Calculated properties

crystal & symmetry & case & theory & remark & result \\
\hline
CoSi2 & Fm-3m & interstitial V next to a vacancy of Co, in a hole beside the vacant site & LAK + defect scattering theory & not checked against measurements & residual resistivity per atomic percent in the dilute limit 21.2 μΩ cm per at.% \\
exit-channel complex of the gas-phase SiF$_2$(CH$_2$CH$_3$)$_2$ + Zn(C$_2$H$_5$)$_2$ → SiF(CH$_2$CH$_3$)$_3$ + Zn(C$_2$H$_5$)F ligand exchange & - & spin-zero state & ωB97X-D3(BJ) & - & r_Zn–F (bond formed during the reaction) 1.79 Å; Zn-F Mayer bond order (bond formed by the reaction) 0.71 \\
GaN(10-10) with 1 ML NH$_2$ atop surface Ga and 1 ML H atop surface N (one per site) & - & band of the scissor of NH2 bonded to Ga (4 modes per cell) at the reacting site before the step N-H* + HfCl4 → N-HfCl3* + HCl, 1.0 nm² surface cell & r2SCAN+rVV10 & not checked against measurements & infrared intensity I$_⊥$ (per cell, field perpendicular to the surface plane) 40 km/mol \\
gaseous Mg(OH)(OEt) & - & name: ethoxo(hydroxo)magnesium & G0W0@ωB97X-D3(BJ)//ωB97X-D3(BJ) & not checked against measurements & ionisation energy of occupied level 2, counted from the highest, degenerate levels grouped 11.0 eV; ionisation energy of occupied level 3, counted from the highest, degenerate levels grouped 13.1 eV; ionisation energy of occupied level 4, counted from the highest, degenerate levels grouped 14.0 eV; ionisation energy of occupied level 5, counted from the highest, degenerate levels grouped 15.4 eV; ionisation energy of occupied level 6, counted from the highest, degenerate levels grouped 15.7 eV; ionisation energy of occupied level 7, counted from the highest, degenerate levels grouped 16.1 eV \\
amorphous In-Zn oxide (In:Zn = 5:1) & - & O atom (of those within 4 Å) whose 1s level changes most at an O vacancy holding one H (charge +1) & LAK on r2SCAN geometries & such values missed their lab check; a learned potential made the glass; some sites include a lasting rearrangement of the glass & mean absolute ¹⁷O NQCC (C_Q) of 21 oxygen sites 2.70 MHz; ¹⁷O C_Q magnitude (min of 21 sites) 1.09 MHz; ¹⁷O NMR quadrupolar coupling magnitude abs(C_Q), highest of 21 sites 5.19 MHz; 1σ width of the distribution of oxygen-17 quadrupolar coupling (C_Q) magnitudes over 21 sites 1.28 MHz; 8-site mean of the magnitude of C_Q = eQV_zz/h for O-17 bound to 3 In and 1 Zn 2.96 MHz; mean ¹⁷O abs(C_Q), 9 sites bonded to 4 In 1.85 MHz \\
cubic GaAs & - & Si$_{\mathrm{Ga}}$–O$_{\mathrm{As}}$ complex, charge -1, spin 1/2, about Cs symmetry, nucleus: Ga with 4 As at 2.44 to 2.46 Å, 4.37 Å from the atom with the most spin, mean of 2 alike & r2SCAN on HSE06 geometries & this charge is never the stable one & net unpaired spin inside the atomic Voronoi polyhedron 0.013 electrons \\
HfI$_4$ on the Hf/N-terminated (100) surface of HfN & - & - & detailed balance with unit sticking on r2SCAN+rVV10//rev-vdW-DF2 & the same calculation in rev-vdW-DF2 missed its lab check on binding energies & common logarithm of the desorption rate coefficient k$_{des}$ in s⁻¹ at 200 °C -39.3; common logarithm of the desorption rate coefficient k$_{des}$ in s⁻¹ at 300 °C -29.3; common logarithm of the desorption rate coefficient k$_{des}$ in s⁻¹ at 400 °C -22.3 \\
beta-Si$_3$N$_4$ & - & Si$_{\mathrm{N}}$–Mg$_{\mathrm{Si}}$ complex, charge state +3, at the N site coordinated by 3 Si at 1.73–1.74 Å & DFT-r2SCAN & the vacancy's electrons may be shared out unevenly & Bader atomic charge at a single N site (distance to defect centre: 4.5 Å) -2.34 e \\
wurtzite AlN & - & Mg$_{\mathrm{Al}}$–Ge$_{\mathrm{Al}}$ complex, charge +1, spin 1/2, about Cs symmetry, nucleus: N with 4 Al at 1.88 to 1.90 Å, 2.9 Å from the atom with the most spin & PBEsol on HSE06 geometries & - & ¹⁴N isotropic hyperfine coupling constant 1.38 MHz; axial part b of the ¹⁴N hyperfine interaction (A∥ = a$_{iso}$ + 2b) 3.11 MHz; ¹⁴N quadrupole coupling constant e²qQ/h 0.35 MHz; net unpaired spin inside the atomic Voronoi polyhedron 0.059 electrons \\
amorphous In-Zn-O with In:Zn = 1:3 & - & O atom (bonded to 4 Zn at 1.93 to 2.07 Å) (the higher in coupling of 2 such), quenched structure 5, no defects & DFT-r2SCAN & such values missed their lab check; a learned potential made the glass & nuclear quadrupole coupling constant C_Q of ¹⁷O 1.97 MHz; electric-field-gradient (EFG) asymmetry η 0.86 \\
polar Pca2₁ phase of HfO$_2$ with 6.25 cat.% Ca and 6.25 cat.% W & - & zero external stress, random alloy modelled by one Hf$_{28}$Ca$_2$W$_2$O$_{64}$ SQS & DFT (LDA) & - & average low-frequency dielectric constant at constant strain 22.4; static dielectric constant along the long a axis at fixed strain 20.1; static dielectric constant along b at fixed strain 24.8; static dielectric tensor component ε$_{33}$ at fixed strain, with 3 along the polar axis c 22.2 \\
diffusion of carbon in bulk tungsten & - & - & DFT-PBEsol & the same calculation in r2SCAN missed its lab check & energy of substitutional C relative to the lowest-energy C configuration there 1.28 eV; energy penalty for interstitial occupancy by C relative to its most stable state there 0.00 eV \\
splitting of surface-bound CH$_3$CH(CH$_3$)OH into surface-bound CH$_3$CH(CH$_2$)OH and one H adatom on Ru(0001) with C6H5C2H5 preadsorbed at an areal density of 1.3 nm⁻² & - & 1.59 nm² cell, PhEt: ethylbenzene & RPBE//rev-vdW-DF2 & the clean surface's cell may differ in width & transition-state destabilization relative to the clean surface, both energies referenced to the gas (positive = less stable) 0.30 eV \\
thermal ALD of NiSi on Ni/Si-terminated NiSi(010) (axes b < a < c) from NiCp2, then SiH3N(CH3)2 & - & doses: 10 Pa for 2 s then 100 Pa for 10 s, with 5 s purges & a mean-field microkinetic model on optB88-vdW//rev-vdW-DF2 (worse than guessing on published processes) & this model missed its lab check; growth from the precursor alone may be false; the model has no sink for the precursor's carbon, so any that stays limits growth; no growth of NiSi, with solid SiC favoured; that may be false, as this functional puts deposition too far uphill & net per-cycle Ni growth at 100 °C 0.042 atoms/nm²; net per-cycle Si growth at 100 °C 0.085 atoms/nm²; net per-cycle Ni growth at 400 °C 0.079 atoms/nm²; net per-cycle Si growth at 400 °C 0.16 atoms/nm² \\
zinc-blende CdTe & F-43m & Ti$_{\mathrm{Cd}}$ center & DD-RSH-CAM & spin-orbit coupling matters here, and is left out; less sure for a partly filled d or f shell; this method missed its lab check & (1+/0) CTL above the VBM 0.68 eV; (1+/0) CTL below the CBM 1.29 eV \\
first transition state in the aqueous cleavage of the Si-O bond of Si(CH2Cl)(CH3)2-OSiH3 (a cluster model of a silylated oxide or low-k film) by OH⁻ & - & 3 further explicit waters, etchant at 1 mol/L, associative path; at this point: Si-O forms & B3LYP-D4/C-PCM & - & length of the Si–O bond to the leaving group 1.717 Å; magnitude of the imaginary frequency ν‡ 94 cm^-1; forming Si–O bond distance 2.511 Å; attack angle relative to the bond to the leaving group 177 ° \\